[BEEF-vdW] MgB7 in Imma, No. 74: energy of formation = -0.13 eV per atom
[vdW-DF-cx] Ru2PtCuAl2 in P4/mmm, No. 123 (remark: doubtful: it includes the strain energy of another functional's geometry): energy of formation = -0.36 eV per atom
[OFR2] MgHfIr2 in P4/mmm, No. 123 (remark: doubtful: it includes the strain energy of another functional's geometry): energy of formation = -0.84 eV per atom
[DFT (LDA)] LaNiGa in P6_3/mmc, No. 194 (remark: doubtful: it includes the strain energy of another functional's geometry): energy of formation = -0.49 eV per atom
[DFT-PBEsol] Y2VIrRh2 in C2/m, No. 12: energy of formation = -0.73 eV per atom
[DFT-PBEsol] V2CoNi2Si4 in I4mm, No. 107: energy of formation = -0.27 eV per atom
[DFT-r2SCAN] YAu2Ga2 in I4/mmm: energy of formation = -0.65 eV per atom
[DFT-HSE06] ordered BaTe0.75Se0.25 in Im-3m, No. 229: energy of formation = -1.91 eV per atom
[DFT-r2SCAN] SrSO3 in P2_1/m, No. 11: energy of formation = -2.41 eV per atom [expt.: SrSO3 (phase not stated): formation enthalpy -1177 kJ/mol (298 K)]
[SCAN] SbPS4 in C222_1, No. 20 (remark: doubtful: it includes the strain energy of another functional's geometry): energy of formation = -0.25 eV per atom
[DFT (LDA)] Ta2C in P-31m (remark: doubtful: it includes the strain energy of another functional's geometry): energy of formation = -0.63 eV per atom [expt.: Ta2C (cph metal sublattice): formation enthalpy -210 kJ/mol (298 K)]
[r2SCAN+rVV10] NbNi2Al in P4/mmm, No. 123: energy of formation = -0.44 eV per atom
[DFT-HSE06] CoMg2In2 in P4/mmm, No. 123: energy of formation = 0.22 eV per atom
[r2SCAN+SOC] Hf3P in Cmcm (remark: doubtful: it includes the strain energy of another functional's geometry): energy of formation = -0.85 eV per atom
[DFT-r2SCAN] ordered Cd0.5Zn0.5Te in Pmc2_1, No. 26: energy of formation = -0.55 eV per atom
[PET-OMAD-S+D3(BJ) (machine-learned potential)] ZrS2IBr in P-1, No. 2: energy of formation = -1.36 eV per atom
[DFT-PBEsol] Rh4Pt5 in I4/mmm, No. 139: energy of formation = -0.02 eV per atom
[DFT-r2SCAN] Na3Cu3P2Se4S4 in P1, No. 1: energy of formation = -0.61 eV per atom
[MACE-MPA-0 (machine-learned potential)] LaRu2Sb2 in I4/mmm, No. 139: energy of formation = -0.54 eV per atom
[DFT (LDA)] ordered InSe0.5S0.5 in Pmn2_1, No. 31 (remark: doubtful: it includes the strain energy of another functional's geometry): energy of formation = -0.52 eV per atom
[PET-MAD-S 1.6+D3(BJ) (machine-learned potential)] SbAt3 in R-3, No. 148: energy of formation = -0.40 eV per atom
[PET-OMat-S (machine-learned potential)] LaAgAl4Ge2 in R-3m: energy of formation = -0.30 eV per atom
[DFT-r2SCAN] Sc3CuZn3Si2 in P-62m: energy of formation = -0.63 eV per atom
[MS-PBEl] Ag2CdSiTe4 in I-42m (remark: doubtful: it includes the strain energy of another functional's geometry): energy of formation = -0.17 eV per atom
[DFT-PBEsol] Co5GaAl4 in P4/mmm: energy of formation = -0.56 eV per atom
[WC] AgAl3In2Se8 in P-4, No. 81: energy of formation = -0.65 eV per atom
[r2SCAN+D3(BJ)-ATM] Ba2In2O5 in C2/m, No. 12: energy of formation = -2.29 eV per atom
[PET-OMAD-S+D3(BJ) (machine-learned potential)] InSb3SeSTe4 in Pm, No. 6: energy of formation = -0.20 eV per atom
[DFT-PBEsol] NbMo3Co3 in P-6m2, No. 187: energy of formation = -0.09 eV per atom
[r2SCAN+D3(BJ)] ordered BiSe0.75S1.25 in Cm, No. 8: energy of formation = -0.39 eV per atom
[SevenNet-l3i5 (machine-learned potential)] CsNa2Bi in Fm-3m: energy of formation = -0.33 eV per atom
[MS0] CrSb3S8 in R-3m, sheet, 1 layer (remark: doubtful: it includes the strain energy of another functional's geometry): energy of formation = -0.31 eV per atom